First-principles data

formula; symmetry; case; method; E_vac − E_VBM [eV]; experiment
monoclinic Li2HfO3 (100) surface; C2/m, No. 12; 18.7 Å film; PBEsol; 6.0; -
Cd2Hg2SeTe3; R3m; (11-20) surface, 9.3 Å film; PBE+D3(BJ); 5.2; -
monoclinic MgZn3S3Se (010) surface; Cm, No. 8; 9.7 Å film; TPSS; 6.1; -
trigonal B4N3P (11-20) surface; P3m1, No. 156; 6.7 Å film; r²SCAN; 4.8; -
trigonal ScIn2Al3N6 (10-10) surface; P31m, No. 157; 9.8 Å film; PBEsol; 5.5; -
antifluorite Li2O (110) surface; -; 8.2 Å film; PW91; 4.9; -
rock-salt SrTe; Fm-3m; (110) surface, 4.8 Å film; WC; 4.4; -
zinc blende HgSe (110) surface; -; 6.6 Å film; r2SCAN+D3(BJ); 5.5; HgSe (F-43m): ionisation energy = 5.8 eV (photoelectric threshold)